{"formula": "BiCl₂CuSe", "sg": "Pnma, No. 62", "case": "compare: mixture", "xc": "LDA against the same mixture", "energy above the competing phase assemblage in the local-density approximation [meV per atom]": 32}
{"formula": "BaC₂O₆Zn", "sg": "I4̄2d, No. 122", "xc": "r²SCAN", "theoretical density [g/cm^3]": 3.60, "cohesive energy per atom [eV atom⁻¹]": 5.48}
{"formula": "Be₂FP", "sg": "R3̄m, No. 166", "xc": "r²SCAN", "theoretical density [g/cm^3]": 2.18, "decomposition energy (negative if stable) [meV per atom]": 140, "cohesive energy per atom [eV atom⁻¹]": 4.35}
{"formula": "scheelite-type F₄SrZn", "xc": "r²SCAN+rVV10", "formation energy [eV atom⁻¹]": -3.4}
{"formula": "Cl₄MnPb", "sg": "I4₁/a, No. 88", "xc": "r²SCAN+U", "largest atomic magnetic moment [Bohr magnetons]": 4.38, "spontaneous magnetization [T]": 0.00, "magnetic energy difference ΔE = E_other − E_FM (lowest-energy other order) [meV per magnetic atom]": -3}
{"formula": "Ir₂Mg₅Pt", "sg": "P4/mmm, No. 123", "xc": "r²SCAN", "volume [Å^3/atom]": 16}
{"formula": "As₂Pd₂Y", "sg": "I4/mmm, No. 139", "xc": "r²SCAN", "calculated band gap [eV]": 0.0}
{"formula": "Ba2CaTeO6", "sg": "Fm-3m", "xc": "HSEsol", "formation energy [eV atom⁻¹]": -2.5}
{"formula": "Cl₂CsI₄Nb", "sg": "Cm, No. 8", "xc": "HSEsol", "formation energy [eV atom⁻¹]": -1.1}
{"formula": "Cl₇OSbSe", "sg": "P1, No. 1", "xc": "r²SCAN+D4", "calculated band gap [eV]": 2.6}
{"formula": "TiMoBe4", "sg": "F-43m", "xc": "r²SCAN", "theoretical density [g/cm^3]": 4.68, "decomposition energy (negative if stable) [meV per atom]": 40, "density of states at the Fermi energy [per eV per atom]": 0.48}
{"formula": "LiCaPb2", "sg": "Fm-3m", "xc": "r²SCAN", "formation energy [eV atom⁻¹]": -0.5}
{"formula": "F₄HoTl", "sg": "Cmcm, No. 63", "xc": "r²SCAN", "volume [Å^3/atom]": 20}
{"formula": "B2 ClK", "observed": "ClK (Fm-3m): band gap = 8.7 eV (single crystal, direct)", "xc": "HSE", "calculated band gap [eV]": 6.5}
{"formula": "Au₂CsP", "sg": "R3̄m, No. 166", "xc": "r²SCAN+rVV10", "formation energy [eV atom⁻¹]": -0.4}
{"formula": "BaMn₂N₂", "sg": "I4/mmm, No. 139", "xc": "HSE", "calculated band gap [eV]": 1.5}
{"formula": "F₆Pb₂Sn", "sg": "P4/nmm, No. 129", "xc": "r²SCAN", "theoretical density [g/cm^3]": 7.19, "decomposition energy (negative if stable) [meV per atom]": 8, "cohesive energy per atom [eV atom⁻¹]": 4.08}
{"formula": "Hf2Ni2Sn", "sg": "P63/mmc", "xc": "r²SCAN", "formation energy [eV atom⁻¹]": -0.4}
{"formula": "LaPTe", "sg": "Cmmm, No. 65", "xc": "HSE", "calculated band gap [eV]": 0.0}
{"formula": "AsIrTe", "sg": "Pmn2₁, No. 31", "xc": "r²SCAN+D4", "formation energy [eV atom⁻¹]": -0.5}
{"formula": "InKSc₂Te₄", "sg": "C2/m, No. 12", "xc": "an optimally tuned hybrid (PBE-based)", "tuned percentage of short-range HF exchange [%]": 28.5, "spread of the WF selected for tuning [Å²]": 6.20}
{"formula": "Ca₃H₂Si", "sg": "Pnma, No. 62", "xc": "r²SCAN", "optical dielectric constant calculated with r2SCAN": 10.36}
{"formula": "CsOH·6H2O", "sg": "Pmm2", "xc": "r²SCAN+rVV10", "formation energy [eV atom⁻¹]": -1.1}
{"formula": "Cl₅MnTi", "sg": "P2/c, No. 13", "xc": "r²SCAN+U", "formation energy [eV atom⁻¹]": -1.8}
{"formula": "AsBaFZn", "sg": "P4/nmm, No. 129", "case": "gap: G0W0, wavelength: 808, thickness: 500", "xc": "r²SCAN with independent particles and G0W0's gap, where absorption reaches 1 per μm", "remark": "1.56 eV above the gap", "photon energy at which the absorption coefficient reaches 1 μm⁻¹ [eV]": 2.88}
{"formula": "Li3CrF6", "sg": "P-4n2", "xc": "r²SCAN+U", "calculated band gap [eV]": 4.2}
{"formula": "Ir₁₁V₃", "sg": "Cmmm, No. 65", "xc": "GGA-PBE", "theoretical density [g/cm^3]": 19.00, "decomposition energy (negative if stable) [meV per atom]": 16, "cohesive energy per atom [eV atom⁻¹]": 7.34, "density of states at the Fermi energy [per eV per atom]": 0.59}
{"formula": "CaI₃Tl", "sg": "Cmcm, No. 63", "xc": "r²SCAN+rVV10", "magnetic moment per atom [Bohr magnetons per atom]": 0.0}
{"formula": "Ge₃Mg₂Mn₃", "sg": "P6₃/mcm, No. 193", "xc": "r²SCAN", "volume [Å^3/atom]": 18}
{"formula": "Cl₂Ge₂O₃", "sg": "Ccc2, No. 37", "xc": "r²SCAN+D4", "formation energy [eV atom⁻¹]": -1.5}
{"formula": "AuHfIn", "sg": "F4̄3m, No. 216", "xc": "GGA-PBE", "volume [Å^3/atom]": 23}
{"formula": "SrIr2In3", "sg": "P6/mmm", "xc": "r²SCAN", "volume [Å^3/atom]": 23}